First-principles data

Calculations on V3MoN4 [No. 194] with PBE yield a bulk elastic modulus of 338 GPa.
With r²SCAN+U, we obtain for FeZrI4Br2 [C2/m] a formation enthalpy of -0.9 eV/atom.